| formula | symmetry | functional | result |
|---|---|---|---|
| C26H29HgNO3 | P1 | HSE06 | calculated minimum direct band gap 4.00 eV; calculated E_gap with SO coupling 3.82 eV; calculated SOC-corrected minimum direct gap 3.98 eV |
| NiIr2O6 | P42/mnm | r²SCAN+U | Bader partial charge averaged over Ni sites 1.43 e; Bader partial charge averaged over Ir sites 2.06 e; Bader partial charge averaged over O sites -0.93 e |
| Ba2Pd4Al3 | Cmce | r2SCAN | mean Bader basin volume V_Bader of Ba 24.1 Å3; mean Bader basin volume V_Bader of Pd 25.8 Å3; mean Bader basin volume V_Bader of Al 12.2 Å3 |
| Er5Pd2In4 | Pbam | r2SCAN | main component Vzz of the EFG tensor at Pd 11.5 ×10²¹ V/m²; palladium electric field gradient (EFG) asymmetry parameter 0.41; magnitude of e²qQ/h at the Pd site 184 MHz; highest Pd NQR frequency 53.4 MHz |
| Pd3CuZn2 | P4/mmm | r2SCAN | worst-axis resistivity scaling figure of merit ρ0 × λ 13.9 ×10⁻¹⁶ Ω m² |
| spinel cadmium indium selenide | - | r²SCAN+rVV10 | K/G 3.40; compressional wave velocity 3.86 km s⁻¹; transverse speed of sound 1.77 km s⁻¹; average acoustic velocity 2.00 km s⁻¹; ΘD 200 K; minimum phonon thermal conductivity 0.47 W/(m·K) |
| KTlPdBr6 | C2 | r²SCAN + spin-orbit coupling | valence-band spin splitting Δv 8 meV; coefficient α of the SOC-induced valence-band spin splitting 0.07 eV Å; magnitude of the conduction-band spin splitting 0.00 meV; spin-splitting coefficient α for conduction electrons 0.05 eV Å |
| CaMnF4 | C2/c | r²SCAN+U | B0 72 GPa |
| Mg2Ga9Al | P4/mmm | r2SCAN | mean Bader basin volume V_Bader of Mg 6.3 Å3; mean Bader basin volume V_Bader of Ga 20.5 Å3; mean Bader basin volume V_Bader of Al 14.1 Å3 |
| ScZr4Ru | C2/m | r2SCAN | wavelength of the dip in reflectivity 540 nm; R_min at the reflectivity dip 53 % |
| Zr3Rh2Pd | Cmmm | r2SCAN | worst-axis resistivity scaling figure of merit ρ0 × λ 10.3 ×10⁻¹⁶ Ω m² |
| CuPuH2Cl8 | P-1 | r²SCAN+U+rVV10 | nearest-neighbour bond length d(H–Cl) 1.30 Å; nearest-neighbour bond length d(Cu–Cl) 2.31 Å; nearest-neighbour bond length d(Pu–Cl) 2.55 Å |